DFT results

1. Ca₂PdGe₃ (Fmmm, orthorhombic): DFT-r2SCAN unscreened Drude plasma frequency ħω_p 3.30 eV, minimum unscreened ħω_p over polarizations 2.50 eV, lowest-energy plasmon 13.88 eV, percentage of solar radiation absorbed by an opaque slab 55 %, daylight transmittance of a 10 nm film 27 %, hyperbolic bandwidth 0.00 eV
2. YMgB₄ (Pbam, orthorhombic): DFT-r2SCAN unscreened Drude plasma frequency ħω_p 4.17 eV, minimum unscreened ħω_p over polarizations 2.89 eV, lowest-energy plasmon 18.32 eV, percentage of solar radiation absorbed by an opaque slab 54 %, daylight transmittance of a 10 nm film 41 %, hyperbolic bandwidth 0.00 eV
3. Cr₃Rh (Pm3̄n, cubic): DFT-r2SCAN unscreened Drude plasma frequency ħω_p 2.22 eV, lowest-energy plasmon 10.37 eV, percentage of solar radiation absorbed by an opaque slab 39 %, daylight transmittance of a 10 nm film 14 %, average interband dielectric loss factor ε″ over the 800–2500 nm band 55
4. Nb4NiBi2 (I4/mcm): DFT-r2SCAN unscreened Drude plasma frequency ħω_p 2.73 eV, minimum unscreened ħω_p over polarizations 2.11 eV, lowest-energy plasmon 18.70 eV, percentage of solar radiation absorbed by an opaque slab 44 %, daylight transmittance of a 10 nm film 19 %, hyperbolic bandwidth 0.00 eV
5. Mg₃In₄Ga (C2/m, monoclinic): DFT-r2SCAN unscreened Drude plasma frequency ħω_p 7.39 eV, minimum unscreened ħω_p over polarizations 6.85 eV, lowest-energy plasmon 11.49 eV, Q_LSP (−ε′/ε″) at 633 nm 1.4, percentage of solar radiation absorbed by an opaque slab 16 %, daylight transmittance of a 10 nm film 14 %
6. Mn₂ZrNbO₈ (Cmmm, orthorhombic): r²SCAN+U unscreened Drude plasma frequency ħω_p 2.22 eV, minimum unscreened ħω_p over polarizations 0.33 eV, lowest-energy plasmon 1.53 eV, interband transition threshold 2.05 eV, width of the transparent region above the plasmon frequency 0.53 eV, percentage of solar radiation absorbed by an opaque slab 71 %
7. La₆Mg₂₃Bi (Fm3̄m, cubic): DFT-r2SCAN unscreened Drude plasma frequency ħω_p 1.93 eV, lowest-energy plasmon 10.70 eV, Q_LSP (−ε′/ε″) at 633 nm 0.56, percentage of solar radiation absorbed by an opaque slab 34 %, daylight transmittance of a 10 nm film 26 %, average interband dielectric loss factor ε″ over the 800–2500 nm band 53
8. La2Th (I4/mmm): DFT-r2SCAN unscreened Drude plasma frequency ħω_p 4.62 eV, minimum unscreened ħω_p over polarizations 4.25 eV, lowest-energy plasmon 10.68 eV, Q_LSP (−ε′/ε″) at 633 nm 0.73, percentage of solar radiation absorbed by an opaque slab 26 %, daylight transmittance of a 10 nm film 15 %
9. CaLa₂Au₃ (Cmmm, orthorhombic): DFT-r2SCAN unscreened Drude plasma frequency ħω_p 4.66 eV, minimum unscreened ħω_p over polarizations 3.94 eV, lowest-energy plasmon 11.19 eV, Q_LSP (−ε′/ε″) at 633 nm 0.54, percentage of solar radiation absorbed by an opaque slab 36 %, daylight transmittance of a 10 nm film 42 %
10. SrIr (Cmcm): DFT-r2SCAN unscreened Drude plasma frequency ħω_p 3.45 eV, minimum unscreened ħω_p over polarizations 2.77 eV, lowest-energy plasmon 8.83 eV, percentage of solar radiation absorbed by an opaque slab 59 %, daylight transmittance of a 10 nm film 32 %, hyperbolic bandwidth 0.00 eV
11. CaGaSn (P6₃/mmc, hexagonal): DFT-r2SCAN unscreened Drude plasma frequency ħω_p 1.70 eV, minimum unscreened ħω_p over polarizations 1.59 eV, lowest-energy plasmon 12.65 eV, percentage of solar radiation absorbed by an opaque slab 47 %, daylight transmittance of a 10 nm film 14 %, hyperbolic bandwidth 0.00 eV
12. CaLaAu₂ (Amm2, orthorhombic): DFT-r2SCAN unscreened Drude plasma frequency ħω_p 4.03 eV, minimum unscreened ħω_p over polarizations 2.68 eV, lowest-energy plasmon 11.39 eV, Q_LSP (−ε′/ε″) at 633 nm 0.85, percentage of solar radiation absorbed by an opaque slab 37 %, daylight transmittance of a 10 nm film 49 %